First-principles data

formula, case, functional, remark, result
RhF₆ + CH₃OH → Rh(CH₃O)F₅ + HF (gas-phase protonolysis), -, ωB97M-V//ωB97X-D3(BJ), this method missed its lab check on transition metals' reaction enthalpies; spin-contaminated; a ground state's spin is unsure, Δ_rH(298 K) -141.9 kJ mol⁻¹; reaction free energy ΔG at 100 °C and 1 bar -144.0 kJ mol⁻¹; reaction free energy ΔG at 200 °C and 1 bar -144.7 kJ mol⁻¹; reaction free energy ΔG at 300 °C and 1 bar -145.8 kJ mol⁻¹; reaction free energy ΔG at 400 °C and 1 bar -146.9 kJ mol⁻¹
gas-phase ligand-exchange reaction RuH₂F₃ + AlH₃ → RuH₃F₂ + AlH₂F, -, PW6B95-D3(BJ)//ωB97X-D3(BJ), "not checked against measurements; a species has a lower, rearranged form; a species is a high-lying doublet, not what would really form", Δ_rH(298 K) -314.5 kJ mol⁻¹
gas-phase protolysis Mo(CH2CHCH2)Cp(CO)2 + (CH3)3CNH2 → Mo((CH3)3CNH)Cp(CO)2 + CH3CHCH2, -, PW6B95-D3(BJ)//ωB97X-D3(BJ), the same calculation in ωB97M-V missed its lab check on transition metals' reaction enthalpies, Δ_rH(298 K) 45.5 kJ mol⁻¹
gas-phase abstraction Pt(CH3)2(cod) + Br → Pt(cyclo[CH2CH2CHCHCH2CHCHCH])(CH3)2 + HBr, "cod: 1,5-cyclooctadiene", PBE0-D3(BJ)//ωB97X-D3(BJ), the same calculation in ωB97M-V missed its lab check on transition metals' reaction enthalpies, Δ_rH(298 K) 0.8 kJ mol⁻¹
gas-phase abstraction Rh(EtCp)(cod) + H → Rh(cyclo[C(CH2CH2)CHCHCHCH])(cod) + H2, "cod: 1,5-cyclooctadiene", PBE0-D3(BJ)//ωB97X-D3(BJ), the same calculation in ωB97M-V missed its lab check on transition metals' reaction enthalpies, Δ_rH(298 K) -6.3 kJ mol⁻¹
the gas-phase abstraction Al(CH3CH(CH3)O)(CH3)2 + Cl → Al(CH3CH(CH3)O)(CH2)(CH3) + HCl, -, PW6B95-D3(BJ)//ωB97X-D3(BJ), -, Δ_rH(298 K) -16.1 kJ mol⁻¹
abstraction reaction Sn(CH₃)₄ + O → Sn(CH₂)(CH₃)₃ + OH in the gas phase, -, r2SCAN-D4//ωB97X-D3(BJ), -, Δ_rH(298 K) -24.9 kJ mol⁻¹
gas-phase ligand-exchange reaction TiF₄ + SnCl₄ → TiClF₃ + SnCl₃F, -, PW6B95-D3(BJ)//ωB97X-D3(BJ), not checked against measurements, Δ_rH(298 K) 57.7 kJ mol⁻¹
gas-phase ligand-exchange reaction BH₂Br + SiH₄ → BH₃ + SiH₃Br, -, PW6B95-D3(BJ)//ωB97X-D3(BJ), not checked against measurements, Δ_rH(298 K) 7.9 kJ mol⁻¹
formation of MoO(OH)Br₃ from MoO₂Br₂ and HBr via gas-phase addition, -, PBE0-D3(BJ)//ωB97X-D3(BJ), not checked against measurements, Δ_rH(298 K) -3.4 kJ mol⁻¹
the gas-phase protolysis Hf(CH3O)3I + HI → Hf(CH3O)2I2 + CH3OH, -, r2SCAN-D4//ωB97X-D3(BJ), the same calculation in ωB97M-V missed its lab check on transition metals' reaction enthalpies, Δ_rH(298 K) -8.5 kJ mol⁻¹
gas-phase reaction CH3C(CH3)NCHCH2 → CH3C(CH3)N + CH2CH, -, CCSD(T)//PBE0-D3(BJ), not checked against measurements, Δ_rH(298 K) 362.7 kJ mol⁻¹
the gas-phase ligand exchange MoI4 + SiH(CH3)3 → MoHI3 + SiI(CH3)3, -, PW6B95-D3(BJ)//ωB97X-D3(BJ), not checked against measurements, Δ_rH(298 K) 39.3 kJ mol⁻¹
gas-phase abstraction MoO2(acac)2 + OH → MoO2(CH3C(O)CHC(CH2)O)(acac) + H2O, acac: acetylacetonate, ωB97M-V//ωB97X-D3(BJ), this method missed its lab check on transition metals' reaction enthalpies, Δ_rH(298 K) -101.0 kJ mol⁻¹; reaction free energy ΔG at 100 °C and 1 bar -105.3 kJ mol⁻¹; reaction free energy ΔG at 200 °C and 1 bar -106.4 kJ mol⁻¹; reaction free energy ΔG at 300 °C and 1 bar -107.7 kJ mol⁻¹; reaction free energy ΔG at 400 °C and 1 bar -108.9 kJ mol⁻¹
gas-phase protolysis Hf(N(CH3)2)3Cp + HCOOH → Hf(N(CH3)2)3(HCOO) + CpH, -, PW6B95-D3(BJ)//ωB97X-D3(BJ), the same calculation in ωB97M-V missed its lab check on transition metals' reaction enthalpies, Δ_rH(298 K) -19.5 kJ mol⁻¹
gas-phase protolysis Ti(N(CH3)2)3Cp + HI → Ti(N(CH3)2)2CpI + HN(CH3)2, -, PBE0-D3(BJ)//ωB97X-D3(BJ), the same calculation in ωB97M-V missed its lab check on transition metals' reaction enthalpies, Δ_rH(298 K) -109.1 kJ mol⁻¹
the gas-phase protolysis ZrCl2I2 + HI → ZrClI3 + HCl, -, r2SCAN-D4//ωB97X-D3(BJ), the same calculation in ωB97M-V missed its lab check on transition metals' reaction enthalpies, Δ_rH(298 K) 14.7 kJ mol⁻¹
SiH(CH₃)₃ + CH₃CH₂OH → SiH(CH₃)₂(OCH₂CH₃) + CH₄ (gas-phase protonolysis), -, PW6B95-D3(BJ)//ωB97X-D3(BJ), -, Δ_rH(298 K) -107.9 kJ mol⁻¹
the gas-phase abstraction Hf(CH3O)4 + NH2 → Hf(CH3O)3(HCHO) + NH3, -, r2SCAN-D4//ωB97X-D3(BJ), the same calculation in ωB97M-V missed its lab check on transition metals' reaction enthalpies, Δ_rH(298 K) -57.2 kJ mol⁻¹
protonolysis reaction Al(CH₃)₂Cl + (CH₃)₂NNH₂ → Al(CH₃N(CH₃)NH)(CH₃)Cl + CH₄ in the gas phase, -, PBE0-D3(BJ)//ωB97X-D3(BJ), -, Δ_rH(298 K) -106.5 kJ mol⁻¹
the gas-phase oxidative addition Ni(CO)3 + SiHCl3 → NiH(SiCl3)(CO)3, -, CCSD(T)//ωB97X-D3(BJ), the same calculation in ωB97M-V missed its lab check on transition metals' reaction enthalpies; the bond is only partly broken in the product, Δ_rH(298 K) -49.4 kJ mol⁻¹
Ir(OH)₃F₃ + H₂O → Ir(OH)₄F₂ + HF (gas-phase protonolysis), -, PW6B95-D3(BJ)//ωB97X-D3(BJ), the same calculation in ωB97M-V missed its lab check on transition metals' reaction enthalpies; strong spin-orbit coupling is left out, Δ_rH(298 K) 0.9 kJ mol⁻¹
gas-phase ligand-exchange reaction SiBr₂(CH₃)₂ + Al(CH₃)₃ → SiBr(CH₃)₃ + Al(CH₃)₂Br, -, PW6B95-D3(BJ)//ωB97X-D3(BJ), not checked against measurements, Δ_rH(298 K) -79.3 kJ mol⁻¹
"RhH(CO)₃ + HBr → RhH₂Br(CO)₃ (gas phase, oxidative addition)", -, PW6B95-D3(BJ)//ωB97X-D3(BJ), the same calculation in ωB97M-V missed its lab check on transition metals' reaction enthalpies, Δ_rH(298 K) -48.6 kJ mol⁻¹
gas-phase protolysis Cu(hfac)(cod) + CH3OH → Cu(CH3O)(cod) + Hhfac, "Hhfac: hexafluoroacetylacetone (enol), cod: 1,5-cyclooctadiene, hfac: hexafluoroacetylacetonate", r2SCAN-D4//ωB97X-D3(BJ), the same calculation in ωB97M-V missed its lab check on transition metals' reaction enthalpies, Δ_rH(298 K) 146.7 kJ mol⁻¹
gas-phase protolysis Ta((CH3)3CN)(N(CH3)2)3 + CH3OH → Ta((CH3)3CN)(N(CH3)2)2(CH3O) + HN(CH3)2, -, PW6B95-D3(BJ)//ωB97X-D3(BJ), the same calculation in ωB97M-V missed its lab check on transition metals' reaction enthalpies, Δ_rH(298 K) -57.1 kJ mol⁻¹
reaction of Ru(cymene)(chd) with OH in the gas phase to form Ru(cyclo[C(CH(CH₂)(CH₃))CHCHC(CH₃)CHCH])(chd) + H₂O, "chd: 1,3-cyclohexadiene, cymene: p-cymene", r2SCAN-D4//ωB97X-D3(BJ), the same calculation in ωB97M-V missed its lab check on transition metals' reaction enthalpies, Δ_rH(298 K) -76.5 kJ mol⁻¹
gas-phase ligand-exchange reaction PtCl₂(CO)₂ + Ga(CH₃)₃ → Pt(CH₃)Cl(CO)₂ + Ga(CH₃)₂Cl, -, PW6B95-D3(BJ)//ωB97X-D3(BJ), not checked against measurements, Δ_rH(298 K) -86.4 kJ mol⁻¹
gas-phase oxidative addition Rh(C2H4)Cp + GeH4 → RhH(C2H4)(GeH3)Cp, -, r2SCAN-D4//ωB97X-D3(BJ), the same calculation in ωB97M-V missed its lab check on transition metals' reaction enthalpies, Δ_rH(298 K) -180.5 kJ mol⁻¹
gas-phase oxidative addition Ru(tmm)(CO)2 + Cl2 → Ru(tmm)Cl2(CO)2, tmm: trimethylenemethane, CCSD(T)//ωB97X-D3(BJ), "the same calculation in ωB97M-V missed its lab check on transition metals' reaction enthalpies; a species has a lower, rearranged form", Δ_rH(298 K) -194.2 kJ mol⁻¹
the gas-phase protolysis SiH2I2 + (CH3)3CNH2 → SiH2INHC(CH3)3 + HI, -, PBE0-D3(BJ)//ωB97X-D3(BJ), -, Δ_rH(298 K) 13.6 kJ mol⁻¹
gas-phase protolysis TiCpCl3 + N2H4 → Ti(NH2NH)CpCl2 + HCl, -, ωB97M-V//ωB97X-D3(BJ), this method missed its lab check on transition metals' reaction enthalpies, Δ_rH(298 K) 11.6 kJ mol⁻¹; reaction free energy ΔG at 100 °C and 1 bar 27.3 kJ mol⁻¹; reaction free energy ΔG at 200 °C and 1 bar 31.1 kJ mol⁻¹; reaction free energy ΔG at 300 °C and 1 bar 34.7 kJ mol⁻¹; reaction free energy ΔG at 400 °C and 1 bar 38.2 kJ mol⁻¹